compound, symmetry, case, theory, remark, result
In3Se4 (indium selenide), R-3m, -, vdW-DF3-opt2, -, density of states within about 0.4 eV of the Fermi level 0.184 states/eV per atom
Mg3Ga2Si3N8, P-4, "neutral Mg-on-Ga antisite (site 2 of 2), 32-atom cell, from the pure elements", r2SCAN, -, defect formation energy 0.53 eV
Cd2GeAs4, Pnma, -, AM05, doubtful: it includes the strain energy of another functional's geometry, energy of formation -0.05 eV/atom
Mg-La-Ni-Al compound MgLaNiAl, -, "(110)-oriented film, ca. 8 Å thick, in the ordered crystal's own setting", PBEsol, -, density of states within about 0.2 eV of the Fermi level 0.728 states/eV per atom
Co-Ni-Cu compound Co2NiCu, R3m, "(11-20) slab, film thickness 7.4 Å", r2SCAN, doubtful: it includes the strain energy of another functional's geometry, surface energy 2.37 J/m2
Cs2SrZn2S4, C2/m, "(010) surface, 4.1 Å film", r2SCAN, -, ionization energy 3.96 eV
MgY2CoO6 (magnesium yttrium cobalt oxide), R-3, "(11-20) slab, film thickness 5.4 Å", PBEsol, -, work function 5.62 eV
δ′-SrSiO3, P21/c, -, r²SCAN+rVV10, -, computed widest gap near the Fermi level 5.473 eV; computed gap between filled and empty levels 5.473 eV
AgSeO3, P2_1/m, "2D form, 2 layers thick", LDA, -, density of states within about 0.2 eV of the Fermi level 0.663 states/eV per atom
FeAuSb4 (iron gold antimonide), P2/m, -, WC, -, computed band gap 0.00 eV
W3RhB3 (tungsten rhodium boride), Cmcm, "neutral vacant boron site (Va_B) (next to 2 B), 42 atoms per supercell", HSE06, -, density of states within about 0.4 eV of the Fermi level 0.352 states/eV per atom
Rh-Ni compound Rh5Ni, -, "(110)-oriented film, ≈8-Å-thick layer, film plane {100} in the underlying cubic frame", PBEsol, -, density of states within about 0.2 eV of the Fermi level 2.041 states/eV per atom
SnAu2F8 (tin gold fluoride), P-1, "2D form, 1 monolayer", HISS, -, computed band gap 4.05 eV
Li2ClBr, P-4m2, "tellurium atom occupying a bromine lattice site (Te_Br), on 1 of 8 sublattice sites", PBEsol+SOC, -, "net spin moment of the cell 0.998 μB; largest spin moment on one atom 0.397 μB; largest orbital moment on one atom, in size 0.373 μB"
ScIn3Al3N7, Cm, -, r2SCAN, -, density 5.187 g/cm³; mean distance to the nearest neighbour 1.958 Å; lattice constant a 11.15 Å; lattice constant b 3.310 Å; lattice constant c 9.902 Å; β of the conventional cell 95.20 °
BaIrPdO6 (barium iridium palladium oxide), P312, "(11-20) slab, film thickness 7.8 Å", HSE12s, -, net moment 0.04 μB/atom